Computed values

* melt-quenched amorphous zinc aluminum oxide (Al/(Zn+Al) = 0.28): r²SCAN+rVV10 (remark: a learned potential made the glass; this method failed its lab check; its conductivities tend to be low) Allen-Feldman thermal conductivity (600 K) 0.849 W/(m K)
* melt-quenched amorphous SiCN (atomic ratio Si:C:N = 12:78:10, 2.851 g/cm3): r²SCAN+rVV10 (remark: a learned potential made the glass; the alloy has partly unmixed; this method failed its lab check; its conductivities tend to be low) Allen-Feldman thermal conductivity (100 K) 0.439 W/(m K), Allen-Feldman thermal conductivity (150 K) 0.794 W/(m K), Allen-Feldman thermal conductivity (200 K) 1.13 W/(m K), Allen-Feldman thermal conductivity (250 K) 1.41 W/(m K), Allen-Feldman thermal conductivity (400 K) 1.99 W/(m K), Allen-Feldman thermal conductivity (500 K) 2.21 W/(m K)
* melt-quenched amorphous ZrON (38 at.% Zr, 34.1 at.% O and 27.9 at.% N): r²SCAN+rVV10 (remark: a learned potential made the glass; this method failed its lab check; its conductivities tend to be low) Allen-Feldman thermal conductivity (100 K) 0.513 W/(m K), Allen-Feldman thermal conductivity (150 K) 0.722 W/(m K), Allen-Feldman thermal conductivity (200 K) 0.869 W/(m K), Allen-Feldman thermal conductivity (250 K) 0.971 W/(m K), Allen-Feldman thermal conductivity (400 K) 1.13 W/(m K), Allen-Feldman thermal conductivity (500 K) 1.18 W/(m K)
* melt-quenched amorphous IZO (In:Zn = 52:48): r²SCAN+rVV10 (remark: a learned potential made the glass; this method failed its lab check; its conductivities tend to be low) Allen-Feldman thermal conductivity (600 K) 0.883 W/(m K)